First-principles data

- hydrogen-terminated Si(110) surface, loss peak (mostly the Si-H stretch of SiH bonded to Ge and two Si) in the infrared difference spectrum (after less before, reacting groups only, field normal to the surface, 20 cm-1 line width) of the step H* + H* → H2(g) (at two bonded surface atoms (Si-H and Ge-H)), 1.3 nm² per periodic cell: r2SCAN+rVV10 (remark: the product may have lower forms) harmonic vibrational wavenumber ν̃ 2152 cm-1